First-principles data

- 4H-carborundum, Al-for-C substitution (AlC), 4H polytype, C(h) site, q = -1, no phonon-carrier scattering, defect concentration 1×10²⁰ cm⁻³, directionally averaged: HSE06 (partly with r²SCAN force constants) + T-matrix and Boltzmann transport (remark: the same calculation in r2SCAN missed its lab check on dopants that give free carriers; the defect's scattering is probably a little low; from a small supercell, whose images affect the defect strongly) relative decrease in lattice thermal conductivity κL at 300 K 54 %, defect contribution to the thermal resistivity at 300 K 2.5 m K/kW
- ZB gallium monoarsenide, H-for-As substitution (HAs), q = +2, H relaxed off-site, no electron–phonon scattering, defect density 1e20 cm⁻³: r²SCAN + T-matrix and Boltzmann transport (remark: this method missed its lab check on dopants that give free carriers; the defect's scattering is probably a little low; rough, as an atom is too loosely held to be harmonic) relative decrease in lattice thermal conductivity κL at 300 K 67 %, defect contribution to the thermal resistivity at 300 K 48 m K/kW